Computed values

formula	symmetry	case	theory	remark	result
borosilicate glass with four B to 15 Si (modelled as Si30B8O72)	-	one NH3 molecule	r²SCAN on r²SCAN+rVV10 geometries	not checked against measurements; the glass is a bond-switching model	incorporation energy at the lowest-energy site (relative to the isolated gas species, negative if bound, median of 5 supercells) -0.83 eV
m-hafnia	-	complex of a Sc dopant on a Hf site and the O vacancy (ScHf–VO), charge 0, spin 1/2, on the O site with 3 Hf at a mean 2.08 Å, about C1 symmetry, nucleus: Hf with 7 O at 2.05 to 2.25 Å, 3.38 Å from the atom with the most spin	DD-PBE0 on HSE06 geometries	-	N↑ − N↓ in the atom's Voronoi cell 0.005 electrons
orthorhombic (Pca2_1) Hf0.5Zr0.5O2(111) ferroelectric capacitor with Ru(0001) electrodes at zero bias	-	film 6 cation planes thick, ordered alloying, hcp Ru at the film's in-plane lattice constant, sharp monodomain, cubic fluorite reference for P, Pt monolayer substituting the top electrode's film-side first plane, polarization pointing from the bottom interface toward the top	TASK on r²SCAN+rVV10 geometries	not checked against measurements	electric field across the film thickness (negative when opposing the polarisation) 2.1 MV/cm
amorphous HfAl2O5	-	one N2 molecule, at one cell's bottleneck, in a ring of 4 Al, 1 Hf and 5 O atoms, centred 1.92 Å from the nearest atom of the undisturbed glass, closest contact N to Hf 2.29 Å	transition-state theory on r²SCAN+rVV10	not checked against measurements; a learned potential made the glass; for the intact gas, which may also react with the glass; uncertain by an order of magnitude or more; a real film may be far more permeable	log10 of that cell's dilute-gas permeability in mol/(m s Pa) at 25 °C -87.9; log10 of that cell's dilute-gas permeability in mol/(m s Pa) at 200 °C -61.3; log10 of that cell's dilute-gas permeability in mol/(m s Pa) at 400 °C -47.7
surface-bound AlH2(CH2CHCH2) on aluminum-terminated Ni2Al3(10-11)	-	-	detailed balance with unit sticking on RPBE//rev-vdW-DF2	the same calculation in rev-vdW-DF2 missed its lab check on binding energies	log10(kd/s⁻¹) for desorption at 200 °C 0.8; log10(kd/s⁻¹) for desorption at 300 °C 4.0; log10(kd/s⁻¹) for desorption at 400 °C 6.2
bare aluminum (111) substrate	-	band of the bend of CH bonded to two C and Ru (mixed with the bend of CH bonded to two C; the 2nd highest in wavenumber of 6 such; one mode per cell) at the reacting site after the step RuCp2 → Ru(C5H5)* + C5H5*, lateral cell size 1.1 nm²	r²SCAN+rVV10	not checked against measurements; the product may have lower forms	IR band intensity per simulation cell (electric field along the surface normal) 0.0 km/mol
wurtzite aluminum nitride	P6_3mc	complex of a Mg dopant on an Al site and a Sc dopant on an Al site (MgAl–ScAl), charge 0, spin 1/2, about Cs symmetry, nucleus: Al with 4 N at 1.89 to 1.90 Å, 2.86 Å from the atom with the most spin	r²SCAN on HSE06 geometries	the isotropic part lacks core polarization	²⁷Al isotropic hyperfine coupling constant 6.28 MHz; axial part b of the aluminum-27 hyperfine interaction (A∥ = A_iso + 2b) 0.39 MHz
cubic tungsten	Pm-3n	A15 crystal, stretched in the [111] direction, cell otherwise free to relax	RPBE	the same calculation in r2SCAN missed its lab check; the functionals may not fail in the same way	ideal tensile strength σ_ideal at the first Cauchy stress maximum 28.5 GPa
O vacancy with added N near the amorphous Al2O3/amorphous InGaZnO4 interface	-	in the amorphous Al2O3, 2.0 Å away from interface 2	HISS	one site in one model; the passivant doesn't stay bonded at the defect; includes a wider rearrangement of the stack; an unsure charge correction; its depth differs with its charge; the same calculation in HSE06 missed its lab check	(+5/+4) charge transition level above the VBM of amorphous InGaZnO4 1.43 eV; (+4/+1) charge transition level above the VBM of amorphous InGaZnO4 2.10 eV
Ge(100)-(2×1), with one OH and one H on each dimer, and every OH on the same side of the row	-	N atom (in C6H18N3Sn; bonded to 2 C and Sn; one of 3 alike) of the adsorbed product of the step O-H* + Sn(NMe2)4 → O-Sn(NMe2)3* + HNMe2, coverage 0.78 per nm²	HSE06 ΔSCF on r²SCAN+rVV10 geometries	its lab check passed, but had no case like this; the product may have lower forms	N 1s core ionization energy (relative to the vacuum level of the surface with no adsorbate, calibrated using one experimental peak) 403.10 eV
clean amorphous Al2O3	-	In atom (in C2H6In; bonded to 2 C, and to 2 O of the surface) of reacted InMe3 (split into C2H6In (on O) and CH3 (on Al)), adsorbed at an areal density of 0.90/nm²	r²SCAN ΔSCF on r²SCAN+rVV10 geometries	not checked against measurements; one small patch, and a learned potential made the glass; other products may be lower	ΔCEBE(In 3d5/2) relative to In bonded to 3 C in gas-phase InMe3 -0.04 eV; In 3d5/2 initial-state shift vs. In bonded to 3 C in gas-phase InMe3 0.78 eV; indium 3d5/2 core-level shift, final-state component, relative to In bonded to 3 C in gaseous trimethylindium (TMIn) -0.82 eV
H-terminated Si(001)-(2×1) under −1.5% biaxial strain	-	reaction H* + H* → H2(g) (recombinative desorption; both atoms leave one Si atom) with both atoms from the first of two neighbouring top atoms that aren't dimerised (SiH-H and SiH-H), 2.29 nm² slab cell	HSE06-D3(BJ)//r²SCAN+rVV10	not checked against measurements	reaction energy with products still adsorbed 1.83 eV
amorphous Ga-Zn oxide (Ga:Zn = 1:5)	-	O atom (bonded to 1 Ga and 3 Zn; 3.36 Å from the defect) at an O vacancy with one H 2.3 Å away (charge -1; as H on metal; the missing O was bonded to 1 Ga and 3 Zn; the metals nearest to the vacant site are Zn at 1.3 Å, Ga at 1.5 Å, Zn at 2.0 Å, Zn at 2.4 Å and Zn at 3.5 Å)	r2SCAN meta-GGA	not checked against measurements; a learned potential made the glass; metals trap two of the electrons, and in HSE06 such forms are almost never as stable as charge +1; without the cell's charged background, about 0.2 eV higher per unit of positive charge; with the core hole its sign may differ	initial-state O 1s binding energy relative to the average for oxygen in the defect-free film 0.52 eV; defect-induced initial-state shift in the O 1s binding energy of the same atom 0.04 eV
NbAs	I41md	free-standing 0.69 nm thick (100) film, 4 atomic layers, with 2.4 O atoms/nm² adsorbed in an ordered layer on the top face, 300 K, current along [001]	PBEsol on rescaled r²SCAN geometries	not checked against measurements; a slightly lower magnetic state may exist	width-normalized ballistic conductance at ΔEF = -0.2 eV 1.13 G₀/nm; width-normalized ballistic conductance at ΔEF = -0.1 eV 1.01 G₀/nm; width-normalized ballistic conductance at ΔEF = +0.1 eV 1.45 G₀/nm; width-normalized ballistic conductance at ΔEF = +0.2 eV 1.84 G₀/nm
Bi_6/ML-MoSe2 (ML = monolayer)	-	unreacted on the surface	r²SCAN+rVV10	this method missed its lab check; the flat form isn't level	energy of the non-flat (heaped or upright) geometry referenced to the flat-lying geometry -2.07 eV
Si0.5Ge0.5(100), with OH on each dimer's Si and H on its Ge, on alternate sides of the row	-	C atom (in C5H2F6O2; bonded to O and 2 C) of reacted hexafluoroacetylacetone (enol) (inserted into a surface Ge-Si bond), coverage 0.82 per nm²	r²SCAN on r²SCAN+rVV10 geometries	one random arrangement of the alloy; other products may be lower; less sure, as electrons probably drifted into a level that the hole pulls down	QTAIM charge of C in the presence of the core hole, including the hole's charge -0.52 e; core-hole-induced increase in the adsorbate's Bader electron count (overestimates CT) 0.27
Si2H6 adsorbed on fluorinated β-Ga2O3(010), with 2.9 terminal F and 8.7 bridging F per nm²	-	coverage 0.73 per nm², intact	HSE06-D3//r²SCAN+rVV10	not checked against measurements; the surface is metastable, as it has a lower form; at best metastable, as a reacted form is lower in r2SCAN+rVV10	E_ads (negative for stable adsorption) -0.90 eV
bare monoclinic ZrO2(-111)	-	reaction Zr(acnac)* + Hacnac(g) → Zr(acnac)2* + H* (on O) (acnac = 4-iminopent-2-en-2-olate) at a top Zr atom (originally bonded to 6 O), 1.33 nm² cell	rev-vdW-DF2//r²SCAN+rVV10	not checked against measurements; a state may be metastable	energy of reaction for ligand uptake -1.20 eV
adsorbate-free Mo(110) surface	-	ordered monolayer of the carboxylic acid C8H8O2 (R-COOH → RCOO* + ½ H2, R = benzyl), 1-molecule cell, 3.58 molecules/nm²	rev-vdW-DF2	this kind of calculation missed its lab check; a carboxylate has bent over, and binds through its carbon too	film thickness from the topmost atom of the uncoated substrate to the topmost atom of the monolayer, ignoring hydrogen 6.5 angstrom
bixbyite indium(III) oxide	-	complex of a Zr dopant on an In site and a F interstitial defect (Zr_In–F_i), charge +1, spin 1/2, on the In site with 6 O at a mean 2.19 Å, about C1 symmetry, nucleus: In with 6 O at 2.11 to 2.22 Å, 4.67 Å from the atom with the most spin	PBEsol on HSE06 geometries	a lower, rearranged state exists	quadrupolar coupling constant CQ of ¹¹⁵In -102 MHz; N↑ − N↓ in the atom's Voronoi cell 0.001 electrons
amorphous In-Ga-Zn oxide (In:Ga:Zn = 1:2:1)	-	H atom (neighbours Zn at 1.68 Å (which has 4 O), In at 2.02 Å (4 O); nearest O at 2.69 and 2.78 Å) at an O vacancy holding one H (charge 0; as H on metal; the missing O was bonded to 1 In, 1 Ga and 1 Zn; nearest metals Ga at 1.8 Å, Zn at 2.2 Å, In at 2.5 Å, Zn at 3.2 Å and Ga at 3.2 Å)	LAK on r²SCAN geometries	a learned potential made the glass; this form is never the stable one in HSE06	site-projected s spin magnetisation (PAW sphere) 0.011 electrons
Mo on the Cu sublattice at the Σ5 (310)[001] symmetric tilt GB of θ-phase CuAl2	-	Cu substitutional site, 2.0 Å off the boundary plane, 1 solute/0.91 nm²	r2SCAN meta-GGA	not checked against measurements; a lower, rearranged form isn't counted; may depend strongly on the coverage	segregation energy relative to a substitutional site in bulk CuAl2 (negative = favorable segregation) -0.14 eV
surface reaction SiClI_ads → SiI_ads + Cl_ads on CoSi2(110), Co/Si termination	-	-	r²SCAN+rVV10//rev-vdW-DF2	the same calculation in rev-vdW-DF2 missed its lab check; the barrier may be too low, as DFT didn't follow the whole path	intrinsic activation energy of the surface step, from the adsorbed reactant 0.58 eV
normal Si-O bond near the interface of a-SiO2 on beta-Ga2O3(-201)	-	1.7 Å into the amorphous SiO2 from interface 1, total charge 0, reaction: Si-O + HF → Si-F + H-O	HISS	one path at one site in one model; the bonds that change differ from those named; an end point may not be fully relaxed; the top is that of the reactants' approach, before the bond breaks; the reactants have a lower arrangement; not checked against measurements	forward activation energy 0.91 eV